According to r²SCAN, Sr2Pt4GeSb3 (P-4m2) has a formation enthalpy of -0.8 eV/atom.

According to r²SCAN, BaRhZnGa2 (P4/mmm) has an imaginary dielectric function ε_2 (interband only) at 3 eV of 18 and an imaginary dielectric function ε_2 (interband only) at 5 eV of 6.9.

At the r²SCAN level, AcCoC2 (Amm2) shows a V_zz at the C nucleus of 3.28 ×10²¹ V/m² and an electric field gradient asymmetry η at the carbon nucleus of 0.99.

At the r2SCAN+rVV10 level, Pd₂NiBa₆ (C2/m) (remark: metallic, and in good metals electrons carry most of the heat) shows a Pugh's ductility index (B/G) of 2.18, a longitudinal sound velocity of 2.17 km s⁻¹, a speed of sound (transverse waves) of 1.16 km s⁻¹, a Debye sound velocity v_D of 1.29 km s⁻¹, a characteristic Debye temperature Θ of 109 K and a minimum lattice thermal conductivity of 0.20 W/mK.